Calculated properties

When gaseous GeH3(SiH3) (name: (silyl)germane) is calculated with B2GP-PLYP-D3(BJ)//ωB97X-D3(BJ) (remark: not checked against measurements; the ion is at best metastable), the EA (adiabatic) is -0.52 eV and the anion vertical electron detachment energy (VEDE) is 0.83 eV.
When ZnTe [#216] (T = 300 K, BTE-RTA) is calculated with HSE06 (partly with r2SCAN force constants) + Boltzmann transport (3- and 4-phonon and isotope scattering), the 10% accumulation frequency of the lattice thermal conductivity is 0.53 THz, the 50% accumulation frequency of the lattice thermal conductivity is 0.98 THz and the 90% accumulation frequency of the lattice thermal conductivity is 2.4 THz.
We ran DFT (r2SCAN) on the O_i–H_i complex in 4H-SiC [#186] (4H polytype, charge +1, Cs symmetry, local vibrational mode: the highest of 7, mainly a stretch of C-H) and found that its anharmonic fundamental wavenumber without mode coupling is 2906 1/cm, its anharmonic first-overtone frequency is 5679 1/cm, its anharmonic fundamental wavenumber with deuterium substituted for hydrogen is 2153 1/cm, its hydrogen-to-deuterium ratio of anharmonic vibrational wavenumbers is 1.350 and its relative anharmonic shift from the harmonic wavenumber is -4.4 %.
We ran ωB97M-V/C-PCM//B3LYP-D4 on the aqueous cleavage of the Si-Si bond of SiH2F-SiH3 (a cluster model of silicon) by HF2⁻ (3 further explicit waters, etchant at 1 mol/L, associative path) (remark: this method missed its lab check; no saddle was found, so a constrained structure stands in for it) and found that its relative Gibbs energy of TS1 (Si-F formation, 25 °C, separated reactants taken as zero) is 35.0 kJ mol⁻¹.
When the aqueous cleavage of the Si-N bond of Si(OH)2-NH in the ring Si(OH)2NH(SiH2NH)3 (a cluster model of silicon nitride) by HF2⁻ (3 further explicit waters, etchant at 1 mol/L, associative path) is calculated with PBE0-D3(BJ)/SMD//B3LYP-D4 (remark: this method missed its lab check; the change with temperature is unreliable; ωB97M-V's Si-N barriers are far below those from measured etch rates), the log10 of the per-bond transition state theory rate in s⁻¹ at 80 °C in 1 M etchant is 2.8.
We ran HSE06-D3(BJ) on r2SCAN+rVV10 geometries on a bilayer of WSSe (S-W-Se from the bottom) on MoSSe (Se-Mo-S from the bottom) in AbA AbA stacking (stacking written from the bottom layer up, anion sites capitalized, lattice mismatch fully accommodated by strain) (remark: not checked against measurements) and found that its electrostatic potential jump from the vacuum below to the vacuum above is -25.7 mV.
We ran B2GP-PLYP-D3(BJ)//ωB97X-D3(BJ) on the appearance of F⁺ from gaseous GaHF2 under electron impact (co-products: GaHF + 2 e⁻) (remark: not checked against measurements) and found that its thermochemical threshold Eth(0 K) is 22.83 eV.
We ran ωB97M-V//ωB97X-D3(BJ) on the gas-phase ion-pair formation e⁻ + Al(OMe)2 → Al(OMe)⁺ + OCH3⁻ + e⁻ (remark: not checked against measurements) and found that its thermochemical threshold Eth(0 K) is 9.85 eV.
We ran RPBE ΔSCF on r2SCAN+rVV10 geometries on an N atom (bonded to O, and to 3 Mo of the surface) of intact adsorbed NO on bare Mo(110) surface (adsorbed at an areal density of 0.89/nm²) (remark: not checked against measurements) and found that its ΔBE(N 1s) vs. N bonded to 3 H in gas-phase NH3, after adding the work function Φ of the adsorbate-free surface is -2.96 eV.
We ran binary-encounter-Bethe (BEB) theory on Hartree-Fock orbitals with an ωB97M-V threshold on gaseous Ru(MeCp)(NH2) (name: amido(methylcyclopentadienyl)ruthenium) (remark: not checked against measurements; Hartree-Fock's electronic state may differ from DFT's) and found that its total ionisation cross section σ_ion for 50 eV electrons is 20.8 Å², its total ionisation cross section σ_ion for 70 eV electrons is 22.0 Å², its total ionisation cross section σ_ion for 100 eV electrons is 21.5 Å², its total ionisation cross section σ_ion for 200 eV electrons is 17.3 Å², its total ionisation cross section σ_ion for 500 eV electrons is 10.2 Å² and its total ionisation cross section σ_ion for 1000 eV electrons is 6.21 Å².
We ran LAK on r2SCAN geometries on an O atom (bonded to 2 In and 1 Ga at 1.84 to 2.20 Å) in amorphous In-Ga-Zn-O (In:Ga:Zn = 2:2:1) (defect-free quenched configuration #3) (remark: such values missed their lab check; a learned potential made the glass) and found that its ¹⁷O C_Q is 4.97 MHz.
We ran transition-state theory on rev-vdW-DF2//r2SCAN+rVV10 on the reaction W(CO)6 → W(CO)5* + CO* on bare TiN(100) (1.16 nm² cell, gas at 10 Pa) (remark: this method missed its lab check on sticking probabilities; the product can fall back, so it assumes a further step that takes 1 s) and found that its log10 of the net rate per site in s⁻¹ at 150 °C, ignoring competing reactions is -1.6, its log10 of the net rate per site in s⁻¹ at 250 °C, ignoring competing reactions is -4.2, its log10 of the net rate per site in s⁻¹ at 350 °C, ignoring competing reactions is -5.9 and its log10 of the net rate per site in s⁻¹ at 450 °C, ignoring competing reactions is -7.1.